First-principles data

According to r²SCAN, monoclinic YAgGe2 (space group P2_1/m) has a volume per atom of 20.4 Å^3/atom.